DFT results

PBEsol run on Co at the (10-11)[1-210] symmetric tilt grain boundary in hcp Ru, 1.52 solute atoms per nm² (remark: the same calculation in r2SCAN missed its lab check) finished: segregation energy from its most stable site in bulk Ru (negative if bound) (most stable site) = -0.44 eV